Calculated properties

BiIMnSe$_{2}$ in C2/m, No. 12 / r2SCAN+rVV10 and PBEsol+U / electronic permittivity 10.9 / ionic permittivity 20.4 / refractive index 3.30 / birefringence 0.459 / reflectance below the gap 0.286 / electronic polarisability 25.1 Å³ per formula unit
Ca$_{5}$S$_{6}$Sn in C2/m, No. 12 / r2SCAN / electronic permittivity 5.50 / ionic permittivity 12.7 / refractive index 2.35 / birefringence 0.008 / reflectance below the gap 0.162 / electronic polarisability 40.4 Å³ per formula unit
Br$_{2}$Ca$_{3}$O$_{4}$Si in P-1, No. 2 / HSE06 / electronic permittivity 3.05 / refractive index 1.75 / birefringence 0.027 / reflectance below the gap 0.074 / electronic polarisability 17.3 Å³ per formula unit
BaO$_{8}$Ru$_{2}$Sr in R-3, No. 148 / HSE06 / electronic permittivity 3.44 / refractive index 1.86 / birefringence 0.081 / reflectance below the gap 0.090 / electronic polarisability 20.9 Å³ per formula unit
calcium hypophosphite in C2/c, No. 15 / r2SCAN and r2SCAN+rVV10 / electronic permittivity 2.53 / ionic permittivity 2.48 / refractive index 1.59 / birefringence 0.043 / reflectance below the gap 0.052 / electronic polarisability 10.8 Å³ per formula unit
K2Mg(H2P2O7)2·2H2O in P-1 / r2SCAN / electronic permittivity 2.24 / ionic permittivity 3.26 / refractive index 1.50 / birefringence 0.043 / reflectance below the gap 0.039 / electronic polarisability 24.9 Å³ per formula unit
CuS$_{2}$Y in Pnma, No. 62 / r2SCAN / electronic permittivity 7.11 / ionic permittivity 7.30 / refractive index 2.67 / birefringence 0.179 / reflectance below the gap 0.207 / electronic polarisability 13.3 Å³ per formula unit
CsXeF7 in P213 / r2SCAN / electronic permittivity 2.43 / ionic permittivity 4.13 / refractive index 1.56 / birefringence 0.000 / reflectance below the gap 0.048 / electronic polarisability 12.0 Å³ per formula unit
Mg$_{3}$S$_{2}$Se in Cc, No. 9 / r2SCAN / electronic permittivity 3.93 / ionic permittivity 2.50 / refractive index 1.98 / birefringence 0.002 / reflectance below the gap 0.109 / electronic polarisability 16.9 Å³ per formula unit
rubidium hydrogen sulfate in P2$_{1}$/c, No. 14 / HSE06 / electronic permittivity 2.17 / refractive index 1.47 / birefringence 0.047 / reflectance below the gap 0.037 / electronic polarisability 6.90 Å³ per formula unit; vs experimental value: refractive index = 1.473 (at 589 nm, only one index listed)
Fe(N2H5)2(SO4)2 in P-1 / r2SCAN+U+rVV10 and HSE06 / electronic permittivity 2.55 / ionic permittivity 3.40 / refractive index 1.60 / birefringence 0.030 / reflectance below the gap 0.053 / electronic polarisability 17.4 Å³ per formula unit
AgC$_{2}$N$_{2}$H$_{4}$S in P-1, No. 2 / r2SCAN and r2SCAN+rVV10 / electronic permittivity 3.51 / ionic permittivity 2.32 / refractive index 1.87 / birefringence 0.317 / reflectance below the gap 0.093 / electronic polarisability 12.5 Å³ per formula unit